a-InGaZnO4 (cooling rate 3 K/ps), In atom (bonded to 6 O; 3.91 Å from the defect) at an O vacancy holding one H (charge -1; as H on metal; the missing O was bonded to 2 In and 1 Ga; nearest metals Ga at 1.7 Å, In at 1.8 Å, In at 2.2 Å, Ga at 3.3 Å and Zn at 3.5 Å) by LAK on r2SCAN geometries (remark: such values missed their lab check, which had only other elements; a learned potential made the glass; it may ionize in a larger cell; metals trap two of the electrons, and in HSE06 such forms are almost never as stable as charge +1) -> quadrupole coupling C_Q of ¹¹⁵In 100 MHz